| Formula | Space group | Functional | Remark | Result |
|---|---|---|---|---|
| VZr2S3Se3 | P3m1 | HSE | doubtful: it includes the strain energy of another functional's geometry | enthalpy of formation -1.36 eV atom⁻¹ |
| NaLaSSe | No. 160 | PET-OMat-S (machine-learned potential) | - | K_0 34 GPa |
| hexagonal MoP | - | PBEsol+DMFT | - | max. long-lived d moment (PM state) 0.070 μ_B; largest unscreened (instantaneous) d-shell local moment 1.716 μ_B; quasiparticle mass enhancement factor m*/m_b 1.088 |
| Ca2SCl2 | No. 164 | HSE06+D3 | - | calculated min. direct gap 5.421 eV |